Calculated properties

Task: estimate the GGA-PBEsol result for In4SnO8 (C2/m).
Answer: elastic Debye temperature 307.9 K